hexagonal HfTe [No. 187], neutral native hafnium interstitial, calculated in a cell of 36 atoms by HSE => density of states within about 0.4 eV of the Fermi level 0.245 states/eV per atom
TaRh2 [Cmmm], (100) surface, 5.8 Å film by BEEF-vdW => density of states within about 0.2 eV of the Fermi level 0.657 states/eV per atom